Computed values

formula; symmetry; system; functional; remark; ⁸⁹Y hyperfine A-tensor eigenvalue of smallest magnitude [MHz]; intermediate-magnitude principal component of A(⁸⁹Y) [MHz]; ⁸⁹Y hyperfine A-tensor eigenvalue of largest magnitude [MHz]
cubic Y2O3; Ia-3; Ca on Y's site next to Ge on Y's site, charge +2, spin 1, on the Y site with 6 O at a mean 2.28 Å and the Y site with 6 O at a mean 2.28 Å, about C1 symmetry, nucleus: Y with 6 O at 2.20 to 2.46 Å, 4.7 Å from the atom with the most spin; HSE06; the isotropic part lacks core polarization; 4.04; 4.17; 4.34
monoclinic zirconia; P21/c, No. 14; Y_{Zr}-N_{O} associate, charge -1, spin 1/2, on the O site with 4 Zr at a mean 2.21 Å, about C1 symmetry, nucleus: Y with 6 O at 2.15 to 2.34 Å and 1 N at 2.46 Å, part of the defect, 2.46 Å from the atom with the most spin; HSE06; "this charge is never the stable one; the isotropic part lacks core polarization"; -9.95; -10.0; -26.7